DFT results

Mo2 Sc1 Si2 (P4/mbm) by r2SCAN+SOC → average volume per atom 15.2 Å³ per atom
Ac1 Cs1 Se1 Te1 (R3m), uniaxially strained by -0.8% along [0001] by PET-OMat-S (machine-learned potential) (remark: without LO-TO splitting) → ω_max(Γ) 124 cm^-1
Hf2 Pd1 W1 (P4/mmm), +4.5% [110] uniaxial strain, lateral dimensions fixed by TPSS → DOS near EF (about ±0.2 eV) 0.747 states/eV per atom, average electron speed at the Fermi level 4.010 10⁵ m/s
Ga1 Se3 Y1 (P3m1) by DFT-LDA (remark: doubtful: the gap is so narrow that the bands may be inverted) → average electron effective mass 0.15 mₑ
LiC2HO2 (P-1), uniaxially strained by +1.5% along [100] by r²SCAN → E(ε) − E(0) 0.240 meV per atom, uniaxial stress (tension positive) 0.568 GPa
B1 Ga4 P4 Sb1 (R3m), pressure: 9 GPa by GGA-PBEsol → frequency of the lowest Γ-point optical mode (negative values denote imaginary frequencies) 30.68 cm^-1
NaC2Se2 (C2/m) by GGA-PBEsol → directionally averaged hole effective mass (harmonic mean) 0.341 mₑ
As1 B4 N1 P2 (Cm) by MACE-MPA-0 (machine-learned potential) → frequency of the lowest Γ-point optical mode (negative values denote imaginary frequencies) 181.8 cm^-1
Ge1 O14 Si3 Y4 (Pm) by r²SCAN → mean bond length at the Si site for 4-fold coordination 1.629 Å, mean bond length at the Ge site for 4-fold coordination 1.746 Å
Ca3Nb2O8 (C2/m) by HSE → mass per unit volume 3.769 g/cm^3, ⟨dNN⟩ 1.936 Å, a-axis lattice constant 10.55 Å, b 5.907 Å, cell length c 6.672 Å, angle between the a and c axes of the conventional cell 113.2 degrees [lab value: Ca3Nb2O8 (phase not stated): density = 4.23 g/cm³]
Mg1 O6 Sr5 (C2/m), biaxially strained by +3% in the (100) plane by r2SCAN+D3(BJ)-ATM → average volume per atom 16.4 Å³ per atom
double perovskite strontium aluminum tantalate by DFT-LDA (remark: doubtful: it includes the strain energy of another functional's geometry) → heat of formation -3.59 eV atom⁻¹
Br2 Cd1 H4 O2 (C2/m), lattice parameters set to MgH4O2Br2 values by GGA-PBEsol (remark: without LO-TO splitting) → ω_max(Γ) 3394 cm^-1
Cd1 Y1 (R-3m) by GGA-PBEsol → DOS near EF (about ±0.4 eV) 0.961 states/eV per atom, GH 30.08 GPa, isotropic Young's modulus in the Voigt–Reuss–Hill (VRH) scheme 78.04 GPa, elastic constant C11 115.6 GPa, elastic constant C12 43.63 GPa, elastic constant C13 33.15 GPa
Au1 Cu3 Zn4 (P4/mmm), +4.5% shear, axes [100] and [001] by r²SCAN → frequency of the lowest Γ-point optical mode (negative values denote imaginary frequencies) 75.78 cm^-1
Ca2 Si1 Sr1 (P4/mmm) by HSE → average electron speed at the Fermi level 3.855 10⁵ m/s, GH 15.78 GPa, isotropic Young's modulus in the Voigt–Reuss–Hill (VRH) scheme 38.57 GPa, elastic constant C11 54.48 GPa, elastic constant C12 0.24 GPa, elastic constant C13 15.07 GPa
Ag3 Al2 Ga1 Li3 Sc3 (Imm2), biaxially strained by +0.5% in the (001) plane by PET-MAD-S 1.6 (machine-learned potential) → E(ε) − E(0) 0.237 meV per atom, mean in-plane stress σ∥ (positive = tensile) 0.434 GPa
Pt1 S3 Se1 Sn1 (Cm) by MS-PBEl → directionally averaged hole effective mass (harmonic mean) 0.457 mₑ
AuAg (P-6m2) by GGA-PBEsol → ΘD (elastic) 198.5 K
C3 Lu2 N6 (R32), biaxially strained by +2.25% in the (10-10) plane, cell otherwise fixed by r²SCAN → frequency of the lowest Γ-point optical mode (negative values denote imaginary frequencies) 93.22 cm^-1, average ε∞ 3.607, mean long-wavelength refractive index 1.899
Cl1 Li1 O2 (C2/c) by GGA-PBEsol → directionally averaged hole effective mass (harmonic mean) 2.636 mₑ, GH 13.40 GPa, isotropic Young's modulus in the Voigt–Reuss–Hill (VRH) scheme 35.36 GPa, Poisson's ratio (Hill) 0.319, longitudinal sound speed in the polycrystalline material 4.423 km/s
K2 Na1 S2 Sb1 Se2 (Fmm2) by WC → average electron effective mass 0.75 mₑ
Au3 Bi1 K1 Na2 Sb1 (R3m) by HSE → frequency of the lowest Γ-point optical mode (negative values denote imaginary frequencies) 34.41 cm^-1
TaNi2Si2 (I4/mmm) by SG4 → DOS near EF (about ±0.2 eV) 0.481 states/eV per atom, GH 84.58 GPa, isotropic Young's modulus in the Voigt–Reuss–Hill (VRH) scheme 224.8 GPa, elastic constant C11 283.7 GPa, elastic constant C12 189.8 GPa, elastic constant C13 172.2 GPa